DFT results

CuNi2Co3 (P4/mmm, #123), constrained to the PtNi2Co3 lattice; DFT (LDA); DOS within ~0.2 eV of EF 1.375 states/eV per atom; degree of spin polarisation around EF -77.18 %; largest local spin magnetic moment μ_spin 1.688 μ_B
Zn5SSe4 (R3m, #160), (11-20) biaxial strain, ε = -2.4%; DFT-PBEsol; lowest zone-center optical phonon frequency (negative if imaginary) 36.56 cm^-1
La2PtAl3 (R-3m, #166); DFT-PBEsol (remark: without LO-TO splitting); maximum zone-center phonon frequency (no LO-TO splitting) 319 cm^-1
Sn2SSeTe2 (R3m, #160); r2SCAN+rVV10; DOS within ~0.2 eV of EF 0.596 states/eV per atom
lanthanum tantalate (I4_1/a, #88), (001) biaxial strain, ε = +1.2%; vdW-DF-cx; calculated band gap 4.59 eV
BiAlF6 (R-3, #148); RPA@r2SCAN; E_f -3.10 eV per atom
CaMgAu2Ga (I-4m2); PBEsol+D3; DOS within ~0.2 eV of EF 0.468 states/eV per atom
Hf2PdAu (Fm-3m, #225); LDA (VWN); calculated band gap 0.00 eV